First-principles data

MgSnAs2 (P3m1, no. 156) by PBEsol+D3 -> energy of formation -0.22 eV/atom